compound, space group, method, remark, ΔH_f [eV atom⁻¹]
CoCuGaAs, Pmn21, PBE, -, -0.12
HfZrN2, Pmmn, PBE, doubtful: it includes the strain energy of another functional's geometry, -1.72
orthorhombic MgSiN2, -, PET-OMAD-S (machine-learned potential), -, -1.31
Pb3SiGe4, P-43m, AM05, -, 0.25